{"formula": "intermetallic FeAl6", "sg": "#63", "xc": "LDA", "DOS within ~0.4 eV of EF [states/eV per atom]": 0.340}
{"formula": "barium gold zinc germanide (Ba2Au4ZnGe3)", "sg": "#115", "case": "Sb_Ge (4-fold site), dopant: Sb, 16.7%", "xc": "mBEEF", "DOS within ~0.4 eV of EF [states/eV per atom]": 0.434}
{"formula": "intermetallic Mg4IrRhSn2", "sg": "#187", "case": "neutral Rh_Mg (next to 1 Ir, 4 Mg, 3 Rh and 3 Sn), 32-site supercell", "xc": "PBEsol", "DOS within ~0.4 eV of EF [states/eV per atom]": 0.430}
{"formula": "intermetallic ZrNbRu2", "sg": "#123", "case": "neutral Nb_Zr, 32-site supercell", "xc": "HSE06", "DOS within ~0.4 eV of EF [states/eV per atom]": 0.535}
{"formula": "MoRuCoAl9", "sg": "R3", "case": "Ni substituting for Co, 1 in 4", "xc": "r2SCAN+rVV10", "DOS within ~0.4 eV of EF [states/eV per atom]": 0.269, "DOS spin polarization near EF [%]": -20.55, "largest atomic spin magnetic moment [μB]": 1.317}
{"formula": "LaCuAuGe2", "sg": "I-4m2", "xc": "vdW-DF-cx", "DOS within ~0.4 eV of EF [states/eV per atom]": 0.273}
{"formula": "ZrPtNi4", "sg": "F-43m", "case": "neutral N interstitial, 24-atom cell", "xc": "HSE06", "DOS within ~0.4 eV of EF [states/eV per atom]": 0.497}
{"formula": "Nb4Ru", "sg": "P-1", "case": "neutral Nb vacancy (next to 12 Nb and 2 Ru), 35-atom cell", "xc": "vdW-DF2", "DOS within ~0.4 eV of EF [states/eV per atom]": 0.896}
{"formula": "AsBaMn2P", "sg": "#107", "xc": "BEEF-vdW", "remark": "doubtful: the cells may be in different spin or electronic states, so their differences needn't come from the stated change", "DOS within ~0.4 eV of EF [states/eV per atom]": 0.711}
{"formula": "Y8C3N", "sg": "R-3m", "xc": "LDA", "DOS within ~0.4 eV of EF [states/eV per atom]": 0.825}
{"formula": "barium strontium silicide (Ba3SrSi8)", "sg": "#164", "xc": "WC", "DOS within ~0.4 eV of EF [states/eV per atom]": 0.297}
{"formula": "Cl4FK2V", "sg": "#123", "case": "Co_V, sublattice concentration 1/4", "xc": "PBEsol", "DOS within ~0.4 eV of EF [states/eV per atom]": 0.446, "DOS spin polarization near EF [%]": 47.67, "total magnetic moment per cell [μB]": 8.197, "largest atomic spin magnetic moment [μB]": 2.548}
{"formula": "intermetallic Ti2Ni", "sg": "#227", "xc": "HSE12s", "DOS within ~0.4 eV of EF [states/eV per atom]": 0.460}
{"formula": "YAg6Al4", "sg": "P-6m2", "case": "Pb substituting for Ag (4-fold site), 1 in 18", "xc": "r2SCAN", "DOS within ~0.4 eV of EF [states/eV per atom]": 0.267}
{"formula": "intermetallic ZrIr2", "sg": "#141", "xc": "r2SCAN", "DOS within ~0.4 eV of EF [states/eV per atom]": 0.571}
{"formula": "AsB3N2", "sg": "#156", "case": "Te_As (site 2 of 2), sublattice concentration 1/8", "xc": "HSE06", "remark": "doubtful", "DOS within ~0.4 eV of EF [states/eV per atom]": 0.136}